Compound, Symmetry, System, Theory, Remark, Result, measured
*CH3N(CH2)NH2 → *CH3N(CH)NH2 + *H over W(110), -, -, r²SCAN+rVV10//rev-vdW-DF2, not checked against measurements, ΔE_r (each adsorbed species calculated separately) -0.83 eV, -
Mo solute at the (10-12)[1-210] STGB in hcp Ru, -, 1.46 solute atoms per nm², RPBE, the same calculation in r2SCAN missed its lab check, ΔE_seg of the lowest-energy segregation site vs. the most stable bulk Ru site (negative = favourable) -0.23 eV, -
CoAl, Pm-3m, "free-standing 4.99 nm thick (110) film, 25 atomic layers", RPBE on rescaled PBEsol geometries, -, DOS at E_F 0.385 states/(eV atom), -
HfO2, "Pca21, no. 29", "V_Hf center, net spin 0 μB at charge -2 and 1 μB at charge -3, in a metastable form at charge -2", HISS, "a lower electronic state was found; one charge is never the lowest (negative U); the carrier changes its orbital on the way; one vibration describes it poorly; such barriers missed their lab check, and real ones can be far lower", "Marcus barrier for electron capture in charge state -2 0.03 eV; classical hole capture barrier at charge -3 from the configuration coordinate diagram 0.23 eV; ΔE_b for h⁺ capture (Marcus), initial charge state -3 0.23 eV", -
"stack of α-In2Se3-type In2S3 (fourfold side down), α-In2Se3-type In2S3 (fourfold side up) and α-In2Se3-type In2S3 (fourfold side down) (bottom to top) in AbBcA BaCcB CaAbC stacking", -, "sites lettered from the bottom, anions in capitals", LDA, not checked against measurements, lattice constant set equal to that of the freestanding monolayer 3.824 Å; electrostatic potential jump from the vacuum below to the vacuum above -1508.3 mV; OOP 2D polarization (positive when pointing up) -13.355 pC/m, -
CoSi2, "Fm-3m, no. 225", "fluorite-type structure, under a constant hydrostatic tension of 2 GPa", GGA-PBEsol, -, length of lattice vector a 5.333 Å, "CoSi2 (fluorite, Fm-3m) at ambient pressure: a = 5.36 Å (298 K)"
"Si(100)-(2×1), with one H on each dimer atom", -, "band of the rock of CH3 bonded to C (mixed with the rock of CH2 bonded to C and N; the highest in wavenumber of 4 such; one mode per cell) at the reacting site after the step Si-H* + Hf(NEtMe)4 → Si-Hf(NEtMe)3* + HNEtMe, 1.2 nm² cell", r²SCAN+rVV10, the product may have lower forms, harmonic frequency ω 1227 cm^-1, -
clean (100) surface of TiN, -, "reaction RuO4 → RuO3* + O* at a full inhibitor layer of benzotriazole (bound by benzotriazole → C6H4N3* + ½ H2; 5.0 per nm²), 1.78 nm² cell, gas at 10 Pa", transition-state theory on r²SCAN+rVV10, "not checked against measurements; from a constrained structure, not a true saddle; the adsorbed precursor is ionized, so this holds only at about one per cell; the final products' energy is unknown; the top may be a constrained point on the way into the layer; with estimated vibrations", "log10 of the net turnover frequency in s⁻¹ at 150 °C, neglecting competing reactions -24.9; log10 of the net turnover frequency in s⁻¹ at 250 °C, neglecting competing reactions -20.0; log10 of the net turnover frequency in s⁻¹ at 350 °C, neglecting competing reactions -16.7", -
InGaZnO4 quenched into the amorphous state at 3 K ps⁻¹, -, "Zn atom (bonded to 4 O at 1.91 to 2.14 Å), defect-free, quenched sample 7", HSE06 on r²SCAN geometries, such values missed their lab check; a learned potential made the glass, ⁶⁷Zn quadrupole coupling constant (C_Q) -20.6 MHz, -
the reaction Ir(C2H4)* → Ir* + C2H4* on Al/Ir-terminated IrAl(110), -, -, RPBE//rev-vdW-DF2, this method puts whole depositions too far uphill, ΔE_r (each adsorbed species calculated separately) 0.73 eV, -
addition reaction MoO2Cl2 + BH3 → MoH(O)(BH2O)Cl2 in the gas phase, -, -, transition-state theory with Eckart tunneling on PBE0-D3(BJ)//ωB97X-D3(BJ), "not checked against measurements; in ωB97M-V at 300 °C it's limited by collisions, so only an upper bound; overstated, as the saddle lies below the reactants; may be far slower at low pressure", log10 of the bimolecular rate constant in cm³/(molecule·s) at 100 °C (high-pressure limit) -9.2; log10 of the bimolecular rate constant in cm³/(molecule·s) at 200 °C (high-pressure limit) -9.2; log10 of the bimolecular rate constant in cm³/(molecule·s) at 300 °C (high-pressure limit) -9.1; log10 of the bimolecular rate constant in cm³/(molecule·s) at 400 °C (high-pressure limit) -9.2, -
α-cristobalite SiO2(101) at a hydroxyl coverage of 4.9 nm⁻² (one OH per silanol Si), -, "reaction O-SiH(NMe2)2* + OH → O-Si(NMe2)2* + H2O (hydrogen abstraction by a radical; following O-H* + SiH(NMe2)3 → O-SiH(NMe2)2* + HNMe2; the grafted Si is bonded to one O of the surface), 1.63 nm² cell", HSE06-D3(BJ)//r²SCAN+rVV10 with a ωB97M-V cluster correction, not checked against measurements; no saddle was found, overall ΔE‡ including the desorption step (greatest rise from any state to any that follows it) 0.18 eV, -
gas-phase negative ion formation via e⁻ + ClO3 → ClO2 + O⁻, -, -, PBE0-D3(BJ)//ωB97X-D3(BJ), not checked against measurements, thermochemical threshold at 0 K 0.28 eV, -
gaseous TiF3(PMe3), -, name: trifluoro(trimethylphosphine)titanium, ωB97M-V//ωB97X-D3(BJ), not checked against measurements, adiabatic electron affinity EA_ad 0.26 eV, -
clean Si(001)-2×1, -, "reaction SiH3Cl(g) → SiH2Cl* + H* (dissociative adsorption) at the two atoms of one dimer (bare Ge and bare Ge), 2.36 nm² cell", HSE06-D3(BJ)//r²SCAN+rVV10, not checked against measurements, ΔE_ads before reaction (negative if bound) -0.56 eV; E(product) − E(separated reactants) -1.83 eV, -
PtCu3, Pm-3m, -, r²SCAN+SOC, not checked against measurements, electron-phonon mass enhancement parameter λ 0.192; transport electron-phonon coupling constant λ_tr 0.204; ω_ln (log-averaged phonon frequency) 14.0 meV, -